Task: estimate the r2SCAN-D4//rev-vdW-DF2 result for solid Gd(C11H21Si2)3 (C11H21Si2 has SMILES C[Si](C)(C)c1cc[c-]([Si](C)(C)C)c1) (molecular crystal, space group P21/c, 4 formula units per primitive cell, hypothetical packing copied from the Y analogue) (remark: the same calculation in rev-vdW-DF2 missed its lab check on differences between like compounds).
Answer: electronic energy change on sublimation (no vibrational terms) 153.1 kJ/mol, enthalpy of sublimation at 298 K, estimated as the static sublimation energy minus 2RT 148.2 kJ/mol and D4 term of the sublimation energy excluding zero-point and thermal effects 121.4 kJ/mol

Q: What does rev-vdW-DF2 give for RuOF4(ads) on CO-precovered Ru(0001) with a CO areal density of 7.9 × 10^14 cm⁻² (1.02 nm² cell) (remark: this method missed its lab check on clean surfaces)?
A: The adsorption energy, with more negative values meaning stronger binding is -3.90 eV and the shift in adsorption energy vs. the clean surface (positive if weaker) is 0.71 eV.

Q: What does DFT-r2SCAN give for an O atom (bonded to 2 Ga and 1 Zn; 2.80 Å from the defect) at interstitial H (charge -1; as a hydroxyl; nearest metals Zn at 2.4 Å, Ga at 2.5 Å, Ga at 2.6 Å, Zn at 2.7 Å and Ga at 3.0 Å) in a-Ga-Zn-O (cation ratio Ga:Zn = 1:1) (remark: not checked against measurements; a learned potential made the glass; metals trap two of the electrons; includes a lasting rearrangement of the glass; without the cell's charged background, about 0.2 eV higher per unit of positive charge; with the core hole its sign may differ)?
A: The initial-state chemical shift of the O 1s binding energy from its mean in the defect-free film is -0.67 eV and the initial-state contribution to the O 1s binding energy shift, referenced to the same atom with no defect present is 0.05 eV.

Task: estimate the r2SCAN+rVV10 result for WF6 on β-Si3N4(0001) with 6.0 Cl and 6.0 NH per nm² (coverage 0.67 per nm², intact) (remark: at best metastable, as a reacted form is lower in r2SCAN+rVV10).
Answer: deformation energy of the substrate 0.00 eV, deformation energy of the adsorbate 0.00 eV, adsorbate-surface interaction energy E_int at the adsorbed geometry -0.24 eV and ΔE_c,nl on adsorption (nonlocal dispersion term) -0.19 eV

Q: What does RPBE//r2SCAN+rVV10 give for the ligand transfer O* + TiF4 → O-TiF3* + F*, which hands F to a top Al atom (originally bonded to 3 O) on clean amorphous Al2O3 surface (1.11 nm² cell) (remark: not checked against measurements; a higher saddle may lie on the way; includes a rearrangement of the surface; one patch of a glass that a learned potential made)?
A: The reverse reaction barrier is 0.68 eV.

Q: What does r2SCAN+rVV10 give for a shorted capacitor of tetragonal (P4mm) PbZr0.5Ti0.5O3 (001) between Ru(0001) electrodes (11 cation planes thick, ending in PbO, ordered alloy, hcp Ru strained to fit the film, single domain) (remark: not checked against measurements; an interface reacted)?
A: The polarization perpendicular to the film for the geometry of its central layers, taken at zero electric field is 91.8 μC/cm2, the electric displacement at the centre of the film is 93.5 μC/cm2 and the through-thickness strain in the middle of the film relative to bulk strained to the same in-plane lattice is 0.9 %.

Q: What does DFT-r2SCAN give for a Zn atom (bonded to 5 O; 3.71 Å from the defect) at an O vacancy with one H 3.2 Å away (charge -1; as H on metal; the missing O was bonded to 1 In, 1 Ga and 1 Zn; the metals nearest to the vacant site are In at 1.7 Å, In at 2.0 Å, In at 2.3 Å, Zn at 2.3 Å and Zn at 3.7 Å) in a-InGaZnO (In:Ga:Zn = 5:1:6) (remark: not checked against measurements; a learned potential made the glass; the structure isn't a minimum in HSE06; metals trap two of the electrons, and in HSE06 such forms are almost never as stable as charge +1; without the cell's charged background, about 0.2 eV higher per unit of positive charge; with the core hole its sign may differ)?
A: The initial-state chemical shift of the Zn 1s binding energy from its mean in the defect-free film is 0.00 eV and the initial-state contribution to the Zn 1s binding energy shift, referenced to the same atom with no defect present is 0.06 eV.

Task: estimate the DD-RSH-CAM result for a substitutional Nb impurity at the Y site in YAl3N4 [Cm] (an ordered alloy).
Answer: emission linewidth at 300 K for hole capture by the +1 charge state 0.63 eV

Q: What does PBEsol ΔSCF on r2SCAN geometries give for the complex formed by an interstitial F atom and a substitutional Sb impurity at the Si site in zinc-blende SiGe [F-43m] (an ordered alloy, charge 0, atom: Sb with 1 F at 2.57 Å and 4 Ge at 2.59 to 2.64 Å, part of the defect) (remark: such values missed their lab check, which had only other elements; one k-point can split like atoms by about 0.3 eV)?
A: The Sb 3d core-level binding energy shift relative to substitutional Sb on the Si site in charge state +1 is -0.34 eV.

Q: What does DFT-HSE06 give for the complex formed by a substitutional N impurity at the O site and a substitutional B impurity at the Si site in hafnon (hafnium(IV) silicate) (charge -1, spin 1/2, about Cs symmetry, nucleus: O with 1 B at 1.50 Å and 2 Hf at 2.10 to 2.18 Å, 2.56 Å from the atom with the most spin, mean of 2 alike)?
A: The isotropic part of the ¹⁷O hyperfine tensor is -8.25 MHz, the uniaxial hyperfine constant b of the oxygen-17 nucleus (A∥ = a + 2b) is -3.59 MHz, the ¹⁷O quadrupole coupling constant is -4.02 MHz, the asymmetry parameter η is 0.62, the net spin within the atom's Voronoi cell is 0.019 electrons and the PAW-sphere s spin population of the atom is 0.001 electrons.

Task: estimate the DFT-HSE06 result for V_O + N near the interface of a-SiO2 on a-InGaZnO4 (2.2 Å into the amorphous InGaZnO4 from interface 1) (remark: one site in one model; a metastable level; the glass itself may hold the carrier; the passivant doesn't stay bonded at the defect; the defect moves or rebonds away from this site; a nearby site is lower; a lower state of another sort isn't counted; includes a wider rearrangement of the stack; an unsure charge correction; this method missed its lab check).
Answer: +5/+4 trap level above the valence band edge of amorphous InGaZnO4 1.96 eV

Task: estimate the binary-encounter-Bethe (BEB) theory on G0W0 levels//ωB97X-D3(BJ) result for gaseous In(Me-amd) (name: (N,N'-dimethylacetamidinato)indium) (remark: this method missed its lab check).
Answer: maximum total electron ionization cross section σ_max 21.0 Å²

Q: What does DFT-PBEsol give for rock-salt AlN co-doped with 4.17 at.% Zn and 4.17 at.% Sn (cation basis) (stress-free, one quasi-random Al44Zn2Sn2N48 cell) (remark: the same calculation in r2SCAN+rVV10 missed its lab check)?
A: The relative energy (wurtzite phase = 0) is 274.6 meV per formula unit.

Task: estimate the RPBE on rescaled r2SCAN geometries result for a free-standing 2.45 nm thick (0001) film of Ta2N [P-3m1] (15 atomic layers, both faces Ta-terminated and cut 1.26 Å above the next N layer).
Answer: electronic density of states at the Fermi energy, N(E_F) 0.350 states/(eV atom)

Q: What does DFT-r2SCAN give for a metal with a share of the trapped electrons at interstitial H (charge -1; with two electrons trapped on metals) in a-InGaZnO (In:Ga:Zn = 3:1:1) (remark: such values missed their lab check, which had only other elements; a learned potential made the glass; most sites may ionize in a larger cell; some sites aren't minima in HSE06; most sites include a lasting rearrangement of the glass; most sites are probably less stable than at charge +1)?
A: The unsigned ¹¹⁵In QCC (C_Q), avg. of the 9 sites with In–O CN of 5 is 184 MHz.

Task: estimate the DFT-PBEsol result for the band of the symmetric C-H stretch of CH3 bonded to C (the lower in wavenumber of 2 such; one mode per cell) at the reacting site before the step ZnEt* → Zn* + Et* (earlier: ZnEt2 dissociates at its bond to Et) on bare Ir(111) (1.0 nm² cell) (remark: not checked against measurements).
Answer: integrated IR absorption intensity per cell, polarised along the surface normal 1.3 km/mol

Task: estimate the DFT-r2SCAN result for the complex formed by an interstitial Cu atom and a substitutional B impurity at the Si site in alpha-quartz silicon(IV) oxide [P3221] (charge 0, atom: O with 1 B at 1.52 Å, 1 Si at 1.62 Å and 1 Cu at 2.04 Å, 1.5 Å from the defect).
Answer: QTAIM atomic charge of O in the ground state -1.58 e and shift in the QTAIM atomic charge of O from its value in the defect-free crystal 0.05 e

Q: What does LAK on r2SCAN geometries give for c-SrTiO3:Ta (Pm-3m) with Ta_Ti on 12.5% of Ti sites, 2.1×10²¹ cm⁻³ (periodic array of neutral dopants, at the undoped r2SCAN lattice, no spin-orbit coupling) (remark: not checked against measurements; forms that distort the whole host were lower)?
A: The valence band edge shift due to doping (lowest split component) is -0.329 eV, the weight of the lowest split VBM level in the spectral function is 28 %, the shift of the second-lowest VBM sublevel (doped − undoped) is -0.126 eV and the weight of the second-lowest split VBM level in the spectral function is 72 %.

Q: What does DLPNO-CCSD(T)/CBS//B3LYP-D4 plus ωB97M-V/SMD solvation give for the reaction SiH2F(SiH3) + H2O → SiHF(OH)(SiH3) + H2 in aqueous solution (undissociated molecules at 1 mol/L in pure water, no explicit solvent) (remark: checked against only a few measurements)?
A: The reaction free energy at 25 °C is -79.5 kJ/mol.

Q: What does HSE06 on r2SCAN geometries give for a Zn atom (bonded to 4 O; 3.72 Å from the defect) at an O vacancy holding one H (charge -1; as H on metal; the missing O was bonded to 1 In, 1 Ga and 1 Zn; nearest metals Ga at 1.6 Å, In at 1.9 Å, Zn at 1.9 Å, Ga at 3.2 Å and In at 3.5 Å) in amorphous InGaZnO4 (cooled at 3 K/ps) (remark: such values missed their lab check; a learned potential made the glass; metals trap two of the electrons, and in HSE06 such forms are almost never as stable as charge +1; includes a lasting rearrangement of the glass)?
A: The zinc-67 quadrupolar coupling C_Q is -35.5 MHz.

Task: estimate the transition-state theory on RPBE with PBEsol's prefactor result for Rh/Nb(110), single adatom at a close-packed step (remark: the same calculation in r2SCAN+rVV10 missed its lab check on barriers; the slab's magnetism may be an artefact).
Answer: hop frequency per pathway for crossing the descending step at 25 °C 5.1e-09 s⁻¹, hop frequency per pathway for crossing the descending step at 100 °C 6.7e-05 s⁻¹, hop frequency per pathway for crossing the descending step at 250 °C 3.3 s⁻¹ and hop frequency per pathway for crossing the descending step at 400 °C 1300 s⁻¹

Task: estimate the rev-vdW-DF2 result for the elementary step CH3F* + * → CH3* + F* on NiAl(100) with Al termination (remark: this method missed its lab check; a structure isn't fully relaxed; the program warned about an electronic state).
Answer: activation energy from the adsorbed reactant 0.26 eV and E_a,app (from the gas-phase reactant) -0.14 eV

Q: What does PBEsol on rescaled r2SCAN geometries give for a free-standing 0.66 nm thick (0001) film of tantalum disilicide (TaSi2) [P6222] (3 atomic layers) (remark: this method missed its lab check on elements' work functions)?
A: The work function is 4.28 eV.

Task: estimate the HSE06 on r2SCAN geometries result for an O atom (bonded to 1 In and 2 Ga; 3.28 Å from the defect) at an O vacancy holding one H (charge +1; as H on metal; the missing O was bonded to 3 Ga; nearest metals Ga at 1.9 Å, Ga at 2.3 Å, Ga at 2.7 Å, Ga at 2.9 Å and Ga at 2.9 Å) in amorphous In-Ga oxide (In:Ga = 1:2) (remark: such values missed their lab check; a learned potential made the glass).
Answer: ¹⁷O quadrupolar coupling constant C_Q -5.29 MHz

Q: What does HSE06 on r2SCAN geometries give for Ca interstitial in a-Zn2SiO4 (charge +2, mean over cells) (remark: not checked against measurements; a learned potential made the glass; a lower path may be missing)?
A: The barrier for 10 Å migration out of its deepest site is 2.54 eV.

Task: estimate the LAK on r2SCAN geometries result for an O atom (bonded to 2 Ga and 1 Zn; to 2 Ga without the defect; 3.32 Å from the defect) at an O vacancy holding one H (charge +1; as H on metal; the missing O was bonded to 2 Ga and 1 Zn; nearest metals Ga at 2.1 Å, Zn at 2.4 Å, Ga at 2.5 Å, Ga at 2.6 Å and Zn at 3.2 Å) in a-Ga-Zn-O (cation ratio Ga:Zn = 2:1) (remark: such values missed their lab check; a learned potential made the glass).
Answer: ¹⁷O quadrupolar coupling constant C_Q 4.98 MHz

Q: What does PBEsol on HSE06 geometries give for interstitial H (charge -1; 8.7 Å into the Si0.75Ge0.25 from the interface; nearest its centre are H at 0.0 Å, Si at 1.7 Å and Si at 2.4 Å) in a stack of Si0.75Ge0.25(001)/SiO2 heterostructure with the Si0.75Ge0.25 epitaxially strained to Si (remark: atoms' shifts narrowly missed their lab check; one small model of the interface; the alloy is an ordered stand-in)?
A: The defect-induced Ge 2p core-level binding-energy shift without final-state effects, for an individual atom 4.4 Å from the defect centre is -0.26 eV and the defect-induced Ge 2p core-level binding-energy shift without final-state effects, for an individual atom 4.5 Å from the defect centre is -0.21 eV.

Task: estimate the HSE06 (relaxed in HSE06) result for F on O's site in amorphous Ga-Zn oxide (Ga:Zn = 5:1) (mean over sites) (remark: a learned potential made the glass; not checked against measurements; the sites that gave a value needn't be typical).
Answer: V_O filling energy per ½F2 (charge 0 vacant, +1 occupied, ε_F at the CBM, negative if energy is released) -3.61 eV and V_O filling energy per ½F2 (charge +2 vacant, +1 occupied, ε_F at the CBM, negative if energy is released) -5.19 eV

Task: estimate the r2SCAN-D4//ωB97X-D3(BJ) result for the encounter complex in the gas-phase protolytic reaction of Mo(OH)3Cl with H2O yielding Mo(OH)4 and HCl (triplet) (remark: not checked against measurements).
Answer: enthalpy change from the free reactants at 298 K -57.1 kJ/mol

Task: estimate the DFT-r2SCAN result for GaN in the flat-layer P6_3/mmc-type hexagonal structure (planarity imposed), with Ca on 8.33% and Nb on 4.17% of cation sites (stress-free, one quasi-random Ga42Ca4Nb2N48 cell) (remark: the same calculation in HSE06 missed its lab check).
Answer: calculated band gap (counting any defect levels) 1.71 eV

Task: estimate the binary-encounter-Bethe (BEB) theory on Hartree-Fock orbitals with an ωB97M-V threshold result for gaseous CrBr (name: chromium monobromide) (remark: not checked against measurements).
Answer: total electron impact ionisation cross-section at 200 eV 6.47 Å², total electron impact ionisation cross-section at 500 eV 3.86 Å² and total electron impact ionisation cross-section at 1000 eV 2.37 Å²

Q: What does r2SCAN+rVV10 on rev-vdW-DF2 geometries give for an ordered monolayer of the carboxylic acid C5H10O2 (R-COOH → RCOO* + ½ H2, R = butyl) on pristine (001) surface of β-Mo2N (3.69 molecules per nm², 2 per cell) (remark: this kind of calculation missed its lab check; r2SCAN+rVV10's magnetism here may be an artefact; such changes were mostly too negative)?
A: The WF shift vs. uncoated substrate is -0.96 eV.